{"formula": "B₃KS₅", "sg": "P1", "xc": "MACE-MPA-0 (machine-learned potential)", "V/N [Å^3/atom]": 21.6}
{"formula": "MgMoPd₆", "sg": "P4/mmm", "xc": "r2SCAN meta-GGA", "calculated band-gap energy [eV]": 0.00}
{"formula": "wurtzite MgSe", "sg": "P63mc", "xc": "r2SCAN meta-GGA", "length of lattice vector a [Å]": 4.216, "c lattice constant [Å]": 6.805, "D_calc [g/cc]": 3.274, "mean nearest-neighbor separation [Å]": 2.570, "minimum first-shell distance around Mg [Å]": 2.570, "maximum first-shell bond length around magnesium [Å]": 2.577, "experiment": "a = 4.145, c = 6.723 Å (hexagonal); MgSe (rock salt, Fm-3m): density = 4.21 g/cm³"}
{"formula": "Cu₇Pd", "sg": "Fm3̄m", "xc": "MS-PBEl", "calculated band-gap energy [eV]": 0.00}
{"formula": "Cu₃Sn", "sg": "P6₃/mmc", "case": "+3% (112̄0) biaxial strain", "xc": "r2SCAN+rVV10", "D(E) averaged from about 0.2 eV below to about 0.2 eV above E_F [states/eV per atom]": 0.273, "strain energy [meV per atom]": 11.24, "mean in-plane normal stress in the tension-positive convention [GPa]": 4.600}
{"formula": "Al₅AsP₃Sb", "sg": "R3m", "case": "in the unit cell of Ga₅P₃AsSb", "xc": "DFT (PBEsol)", "remark": "without LO-TO splitting", "ω_max(Γ) [cm^-1]": 444}
{"formula": "AgF₆GaSn", "sg": "P312", "case": "at p = 5 GPa", "xc": "DFT (PBEsol)", "remark": "without LO-TO splitting", "ω_max(Γ) [cm^-1]": 517}
{"formula": "Ga₂In₄NPSb₄", "sg": "Pmm2", "xc": "HSE06 hybrid DFT", "D(E) averaged from about 0.4 eV below to about 0.4 eV above E_F [states/eV per atom]": 0.100}